{"compound": "Sr₂CaSe₃", "space_group": "No. 164", "system": "electron transport", "method": "r2SCAN+SOC", "thermoelectric power at 300 K and a carrier density of 1e+18 cm⁻³ [μV K⁻¹]": -492, "thermoelectric power at 300 K and a carrier density of 1e+19 cm⁻³ [μV K⁻¹]": -297, "thermoelectric power at 300 K and a carrier density of 1e+20 cm⁻³ [μV K⁻¹]": -122, "thermoelectric power at 300 K and a carrier density of 1e+21 cm⁻³ [μV K⁻¹]": -31}
{"compound": "Pb₄Zr₃TiO₁₂ (PZT 75/25)", "space_group": "No. 107", "system": "electron transport", "method": "r2SCAN+SOC", "thermoelectric power at 300 K and a carrier density of 1e+18 cm⁻³ [μV K⁻¹]": -368, "thermoelectric power at 300 K and a carrier density of 1e+19 cm⁻³ [μV K⁻¹]": -179, "thermoelectric power at 300 K and a carrier density of 1e+20 cm⁻³ [μV K⁻¹]": -52}
{"compound": "SrAg2MgF6", "space_group": "P21/c", "system": "holes", "method": "r2SCAN+SOC", "remark": "The holes are so heavy that they may hop rather than move in bands, which the calculation assumes", "thermoelectric power at 300 K and a carrier density of 1e+18 cm⁻³ [μV K⁻¹]": 795, "thermoelectric power at 300 K and a carrier density of 1e+19 cm⁻³ [μV K⁻¹]": 597, "thermoelectric power at 300 K and a carrier density of 1e+20 cm⁻³ [μV K⁻¹]": 399, "thermoelectric power at 300 K and a carrier density of 1e+21 cm⁻³ [μV K⁻¹]": 200}
{"compound": "AlGeO₃", "space_group": "No. 162", "system": "electron transport", "method": "r2SCAN+SOC", "thermoelectric power at 300 K and a carrier density of 1e+18 cm⁻³ [μV K⁻¹]": -387, "thermoelectric power at 300 K and a carrier density of 1e+19 cm⁻³ [μV K⁻¹]": -198, "thermoelectric power at 300 K and a carrier density of 1e+20 cm⁻³ [μV K⁻¹]": -62}
{"compound": "HfPtGe", "space_group": "No. 62", "system": "electron transport", "method": "r2SCAN+SOC", "remark": "The undoped crystal's own electrons and holes change the coefficient by 10 μV/K or more up to 10²⁰ per cm³ at 300 K, up to 10²⁰ at 600 K and up to 10²¹ at 900 K, and the second set's often at heavier doping and lower temperature too. Those values hang on the overlap, and on giving electrons and holes the same relaxation time. HSE06 gives these bands no gap", "thermoelectric power at 300 K and a carrier density of 1e+18 cm⁻³ [μV K⁻¹]": -18, "thermoelectric power at 300 K and a carrier density of 1e+19 cm⁻³ [μV K⁻¹]": -21, "thermoelectric power at 300 K and a carrier density of 1e+20 cm⁻³ [μV K⁻¹]": -40, "thermoelectric power at 300 K and a carrier density of 1e+21 cm⁻³ [μV K⁻¹]": -23}
{"compound": "PrRhC₂", "space_group": "No. 38", "system": "electron transport", "method": "r2SCAN+SOC", "remark": "The undoped crystal's own electrons and holes change the coefficient by 10 μV/K or more up to 10²¹ per cm³ at 300 K, up to 10²¹ at 600 K and up to 10²¹ at 900 K, and the second set's often at heavier doping and lower temperature too. Those values hang on the overlap, and on giving electrons and holes the same relaxation time. r2SCAN can close a real gap", "thermoelectric power at 300 K and a carrier density of 1e+18 cm⁻³ [μV K⁻¹]": -7, "thermoelectric power at 300 K and a carrier density of 1e+19 cm⁻³ [μV K⁻¹]": -7, "thermoelectric power at 300 K and a carrier density of 1e+20 cm⁻³ [μV K⁻¹]": -7, "thermoelectric power at 300 K and a carrier density of 1e+21 cm⁻³ [μV K⁻¹]": -8}
{"compound": "β-digallium triselenide", "space_group": "No. 9", "system": "electron transport", "method": "HSE06+SOC", "thermoelectric power at 300 K and a carrier density of 1e+18 cm⁻³ [μV K⁻¹]": -278, "thermoelectric power at 300 K and a carrier density of 1e+19 cm⁻³ [μV K⁻¹]": -110, "thermoelectric power at 300 K and a carrier density of 1e+20 cm⁻³ [μV K⁻¹]": -54}
{"compound": "HgAu₂F₈", "space_group": "No. 124", "system": "hole carriers", "method": "HSE06+SOC", "thermoelectric power at 300 K and a carrier density of 1e+18 cm⁻³ [μV K⁻¹]": 687, "thermoelectric power at 300 K and a carrier density of 1e+19 cm⁻³ [μV K⁻¹]": 490, "thermoelectric power at 300 K and a carrier density of 1e+20 cm⁻³ [μV K⁻¹]": 298, "thermoelectric power at 300 K and a carrier density of 1e+21 cm⁻³ [μV K⁻¹]": 141}
{"compound": "BaAg₂SnSe₂S₂", "space_group": "No. 5", "system": "hole carriers", "method": "r2SCAN+SOC", "remark": "The undoped crystal's own electrons and holes change the coefficient by 10 μV/K or more up to 10¹⁸ per cm³ at 900 K, and the second set's often at heavier doping and lower temperature too. Those values hang on the gap, and on giving electrons and holes the same relaxation time. r2SCAN usually makes a gap too narrow. HSE06 gives these bands a gap of 1.10 eV", "thermoelectric power at 300 K and a carrier density of 1e+18 cm⁻³ [μV K⁻¹]": 389, "thermoelectric power at 300 K and a carrier density of 1e+19 cm⁻³ [μV K⁻¹]": 200, "thermoelectric power at 300 K and a carrier density of 1e+20 cm⁻³ [μV K⁻¹]": 63}
{"compound": "erniggliite (Tl₂SnAs₂S₆)", "system": "electron transport", "method": "HSE06+SOC", "thermoelectric power at 300 K and a carrier density of 1e+18 cm⁻³ [μV K⁻¹]": -363, "thermoelectric power at 300 K and a carrier density of 1e+19 cm⁻³ [μV K⁻¹]": -177, "thermoelectric power at 300 K and a carrier density of 1e+20 cm⁻³ [μV K⁻¹]": -52}
{"compound": "Cs₂Te (caesium telluride)", "space_group": "No. 62", "system": "electron transport", "method": "HSE06+SOC", "thermoelectric power at 300 K and a carrier density of 1e+18 cm⁻³ [μV K⁻¹]": -331, "thermoelectric power at 300 K and a carrier density of 1e+19 cm⁻³ [μV K⁻¹]": -150, "thermoelectric power at 300 K and a carrier density of 1e+20 cm⁻³ [μV K⁻¹]": -46}
{"compound": "Ag₆TaVS₈", "space_group": "No. 115", "system": "hole carriers", "method": "r2SCAN+SOC", "remark": "The undoped crystal's own electrons and holes change the coefficient by 10 μV/K or more up to 10¹⁸ per cm³ at 900 K, and the second set's often at heavier doping and lower temperature too. Those values hang on the gap, and on giving electrons and holes the same relaxation time. r2SCAN usually makes a gap too narrow. HSE06 gives these bands a gap of 1.84 eV", "thermoelectric power at 300 K and a carrier density of 1e+18 cm⁻³ [μV K⁻¹]": 539, "thermoelectric power at 300 K and a carrier density of 1e+19 cm⁻³ [μV K⁻¹]": 348, "thermoelectric power at 300 K and a carrier density of 1e+20 cm⁻³ [μV K⁻¹]": 192, "thermoelectric power at 300 K and a carrier density of 1e+21 cm⁻³ [μV K⁻¹]": 75}